Calculated properties

crystal & symmetry & functional & result \\
\hline
C12H12MnN10O2S2 & P21/c & r²SCAN+rVV10 & largest spin magnetic moment in an atom-centered sphere 4.20 μ_B; average spin splitting in the highest 1 eV of occupied states 0.000 eV; splitting between spin-up and spin-down bands averaged over the bottom 1 eV of empty states 0.00 eV; E(best non-AM order) − E(best AM order) 0.0 meV per magnetic atom \\
Sc2Cr3Ge4 & P2_1/c, no. 14 & r²SCAN & largest spin magnetic moment in an atom-centered sphere 2.99 μ_B; average spin splitting in the highest 1 eV of occupied states 0.044 eV; splitting between spin-up and spin-down bands averaged over the bottom 1 eV of empty states 0.050 eV; highest degree of spin polarisation of an electric current 35 %; E(best non-AM order) − E(best AM order) 1.9 meV per magnetic atom \\
CoRh2Se2 & Ibam, no. 72 & r²SCAN & largest spin magnetic moment in an atom-centered sphere 1.17 μ_B \\
MgAm6WO12 & R-3, no. 148 & r²SCAN+U & largest spin magnetic moment in an atom-centered sphere 5.47 μ_B \\